Simulation summary

At the mBEEF level, W4Zn3CdSe16 (P2, No. 3) (remark: doubtful: it includes the strain energy of another functional's geometry) shows a formation energy of -0.09 eV per atom.